Compound, Space group, Method, Remark, ΔH_mix relative to GdPd2In (Fm-3m) and GdRh2In (Fm-3m) [meV/atom]
orthorhombic Gd3Pd2Rh4In3, No. 44, HSE06 hybrid DFT, doubtful: the cell and its end members may not have kept one structure, 38.93